DFT results

| Formula | Symmetry | Method | Remark | Result |
|---|---|---|---|---|
| AlPt₆Sc | P4/mmm, tetragonal | PET-OMat-S (machine-learned potential) | - | elastic stiffness constant C44 103.8 GPa; isotropic Poisson ratio (VRH) 0.334; longitudinal sound speed in the polycrystalline material 4.279 km/s; polycrystalline transverse sound velocity 2.135 km/s; Debye temperature from elastic constants 285.8 K |
| Al₄In₂P₃As₃ | P3m1, trigonal | GFN1-xTB (tight binding) | - | elastic stiffness constant C44 16.69 GPa; isotropic Poisson ratio (VRH) 0.347; empirical Vickers hardness estimate 3.394 GPa; longitudinal sound speed in the polycrystalline material 4.945 km/s; polycrystalline transverse sound velocity 2.393 km/s; Debye temperature from elastic constants 281.2 K |
| ZnPt₂Fe | P4/mmm, tetragonal | PET-OMat-S (machine-learned potential) | - | elastic stiffness constant C44 85.61 GPa; isotropic Poisson ratio (VRH) 0.317; longitudinal sound speed in the polycrystalline material 4.354 km/s; polycrystalline transverse sound velocity 2.253 km/s; Debye temperature from elastic constants 309.2 K |
| PtIrW₂ | P4/mmm, tetragonal | GGA-PBEsol | - | elastic stiffness constant C44 233.7 GPa; Drude plasma energy ħω_p averaged over directions 6.277 eV; in-plane Drude plasma frequency 6.908 eV; directionally averaged resistivity–mean free path product 9.815 10⁻¹⁶ Ω m²; product of resistivity and electron mean free path in the ab plane 8.274 10⁻¹⁶ Ω m²; ρ × λ parallel to the c axis 15.64 10⁻¹⁶ Ω m² |
| CuYSTe | R3̄m, rhombohedral | HSE12 | - | elastic stiffness constant C44 -2.16 GPa |
| Cd₅SSeTe₃ | R3m, rhombohedral | Stillinger-Weber (force field) | - | elastic stiffness constant C44 22.47 GPa; isotropic Poisson ratio (VRH) 0.282; longitudinal sound speed in the polycrystalline material 3.740 km/s; polycrystalline transverse sound velocity 2.059 km/s; Debye temperature from elastic constants 218.2 K |
| Ga₄BAs₅ | I4̄m2, tetragonal | PET-OMat-S+D3(BJ) (machine-learned potential) | - | elastic stiffness constant C44 54.24 GPa; isotropic Poisson ratio (VRH) 0.254; empirical Vickers hardness estimate 6.770 GPa; longitudinal sound speed in the polycrystalline material 5.076 km/s; polycrystalline transverse sound velocity 2.913 km/s; Debye temperature from elastic constants 349.9 K |
| SnGe7Pb4 | P3m1 | GGA-PBEsol | - | elastic stiffness constant C44 17.47 GPa; isotropic Poisson ratio (VRH) 0.317; longitudinal sound speed in the polycrystalline material 3.219 km/s; polycrystalline transverse sound velocity 1.666 km/s; Debye temperature from elastic constants 179.9 K |
| AlGaIn₂Sb₄ | P3m1, trigonal | HSE06 | - | elastic stiffness constant C44 22.50 GPa; isotropic Poisson ratio (VRH) 0.263; empirical Vickers hardness estimate 4.134 GPa; longitudinal sound speed in the polycrystalline material 4.019 km/s; polycrystalline transverse sound velocity 2.280 km/s; Debye temperature from elastic constants 237.6 K |
| In₃PtLa | I4mm, tetragonal | PET-OMAD-S (machine-learned potential) | doubtful: it relaxed to a cell whose proportions differ from the given one's by over 8% | elastic stiffness constant C44 33.28 GPa; isotropic Poisson ratio (VRH) 0.327; longitudinal sound speed in the polycrystalline material 3.422 km/s; polycrystalline transverse sound velocity 1.737 km/s; Debye temperature from elastic constants 200.4 K |
| Nb5Ru | P4/mmm | PET-MAD-S 1.6 (machine-learned potential) | - | elastic stiffness constant C44 32.62 GPa; isotropic Poisson ratio (VRH) 0.364; longitudinal sound speed in the polycrystalline material 4.604 km/s; polycrystalline transverse sound velocity 2.131 km/s; Debye temperature from elastic constants 276.2 K |
| VZn2Al | P4/mmm | PET-OMAD-S (machine-learned potential) | - | elastic stiffness constant C44 91.20 GPa; isotropic Poisson ratio (VRH) 0.247; longitudinal sound speed in the polycrystalline material 6.074 km/s; polycrystalline transverse sound velocity 3.521 km/s; Debye temperature from elastic constants 487.6 K |